According to DFT-PBEsol, the step along [1-12] on the (110) surface of Ir (Fm-3m) (unreconstructed, one layer high) (remark: the same calculation in r2SCAN+rVV10 missed its lab check; not converged with the slab's thickness or the k-mesh) has an isolated-ledge energy per unit length extrapolated from vicinal surfaces with 4.4–13.3 Å wide terraces of 47.6 meV/Å.